DFT-HSE06 gives a Si dangling bond (backed by three Si) with added OH near the interface of nitrided SiO2 on Si(001) (distance from interface 1 into the Si: 1.4 Å) (remark: one site in one model; the site was built around H, so may be tight; a lower structure may be missing; not checked against measurements) a passivation reaction energy (negative if exothermic) exchanging atoms with O2 molecules and H2 molecules (Fermi level at mid-gap of Si) of -4.26 eV and a passivation reaction energy ΔE_r (products minus reactants, H2O source, 1/2 H2 by-product, E_F at mid-gap of Si) of -1.64 eV.